formula  space group  case  method  result
trigonal HgScRbF6  P312  -  DFT-HSE06  formation energy from the elements -3.01 eV/atom
Ti2AlC MAX phase  P63/mmc  Cr substituting for Ti, 1 in 16  PBEsol+DMFT  maximum dynamically screened moment of a d shell in the paramagnetic state 0.319 Bohr magnetons; instantaneous d-shell moment (maximum over sites) 1.986 Bohr magnetons
orthorhombic elemental manganese  Cmcm  neutral boron interstitial defect (B_i), 24-atom cell  DFT-r2SCAN  average DOS within approximately ±0.4 eV of the Fermi level 1.140 states/eV per atom
RuTlF6  R-3m  (11-20) surface, 3.9 Å film  DFT-PBEsol  IP 7.45 eV
thortveitite (Sc2Si2O7)  C2/m  Pd substituting for Sc, 10% Pd  DFT-r2SCAN  calculated electronic gap between occupied and empty levels 1.246 eV
cubic lithium hexahydridoplatinate(IV)  Fm-3m  platinum-site indium (In_Pt), 1 in 8  DFT-PBEsol  net magnetic moment of the simulation cell (spin only) 1 Bohr magnetons; maximum local spin moment 0.105 Bohr magnetons
(010)-oriented monoclinic AlInSe2 surface  C2/c  12.1 Å film  DFT-HSE06  calculated minimum direct band gap 1.141 eV
tetragonal Sn2Pb4CaSrTe8  I4/mmm  -  DFT-HSE06  calculated energy gap 1.15 eV
MgHfBi  I4/mmm  -  DFT-PBEsol  average DOS within approximately ±0.4 eV of the Fermi level 0.443 states/eV per atom
(10-10)-oriented hexagonal Ga3ZnSc3Ge2 surface  P-62m  11.8 Å film  r2SCAN+D3(BJ)  surface energy γ 1.28 J m-2
tetragonal ZnRuMn2N  P4/mmm  neutral ruthenium-site vacancy (V_Ru), 40-atom cell  r2SCAN+rVV10  average DOS within approximately ±0.4 eV of the Fermi level 0.489 states/eV per atom; net magnetic moment of the simulation cell (spin only) 0.000 Bohr magnetons; maximum local spin moment 3.223 Bohr magnetons
LaRuSn  C2/m  -  DFT-r2SCAN  min. internuclear distance 2.619 angstrom